Within r²SCAN, tetragonal IrCu2 in I4/mmm, #139 is found to have a formation energy of 0.14 eV/atom.

trigonal Hf2ZrC2N in P-3m1, #164 was studied in PET-OMAD-S (machine-learned potential), where its formation energy equals -1.37 eV/atom.

CsRb3H4 in Pm-3m was studied in GGA-PBEsol, where its formation energy equals -0.18 eV/atom.

Li4H3Cl in Pm-3m was studied in r2SCAN+rVV10 (remark: doubtful: it includes the strain energy of another functional's geometry), where its formation energy equals -0.76 eV/atom.